DFT results

## intermetallic Co$_{3}$Pt$_{3}$Cu [Cm]
HISS results
calculated band gap: 0.0 eV

## intermetallic TiTaFePt [F$\bar{4}$3m], at the lattice parameters of TiTaFeCo
DFT-r2SCAN results
elastic constant C12: 288.0 GPa
elastic constant C44: 82.32 GPa
largest spin moment on one atom: 1.937 μB
Poisson's ratio (Hill average): 0.414
longitudinal speed of sound in a polycrystal: 5.165 km/s
transverse speed of sound in a polycrystal: 1.977 km/s